TASK on r²SCAN geometries predicts that In₂O₃ in the Ia-3 structure with 3.12% substitution of In by W (9.5×10²⁰ cm⁻³) (r2SCAN cell dimensions of the dopant-free crystal, periodic neutral dopants on 6-coordinate sites with O ligands, local point group 2, spin-orbit effects excluded) (remark: not checked against measurements; another form is close in energy, and other methods may prefer it) has a mean energy of the lowest majority-spin W d level in the conduction band (above the valence band edge) of 2.95 eV, a bottom of the lowest majority-spin W d level in the conduction band (above the valence band edge) of 2.88 eV, a top of the lowest majority-spin W d level in the conduction band (above the valence band edge) of 3.01 eV, an occupancy of the lowest majority-spin W d level in the conduction band of 100 % and a share on W of the lowest majority-spin W d level in the conduction band of 72 %. LAK on r²SCAN geometries gives tungsten-doped SnO₂ (P42/mnm) with [W_Sn] = 5.7×10²⁰ cm⁻³ (2.08% of that sublattice) (periodically repeated neutral dopants, lattice constants fixed at the undoped r2SCAN values, no SOC) (remark: not checked against measurements) a mean energy of the lowest majority-spin W d level in the conduction band (above the valence band edge) of 3.24 eV, a bottom of the lowest majority-spin W d level in the conduction band (above the valence band edge) of 3.24 eV, a top of the lowest majority-spin W d level in the conduction band (above the valence band edge) of 3.26 eV, an occupancy of the lowest majority-spin W d level in the conduction band of 0.0 % and a share on W of the lowest majority-spin W d level in the conduction band of 66 %.